DFT-PBEsol run on ordered Sn0.5Ge0.5Te (space group Cm) finished: lattice constant a = 7.506 Å, cell parameter along the b axis = 4.301 Å, cell length c = 7.471 Å, ρ_calc = 6.524 g/cm3, ⟨dNN⟩ = 2.906 Å, cell angle beta (conventional cell) = 109.5 deg
DFT (r2SCAN) run on Co2Sn3Pb (space group Fmm2), under 8 GPa finished: lattice constant a = 5.370 Å, cell parameter along the b axis = 8.888 Å, cell length c = 8.803 Å, ρ_calc = 10.77 g/cm3, ⟨dNN⟩ = 2.671 Å, shortest Pb–neighbor distance in the first coordination shell = 2.720 Å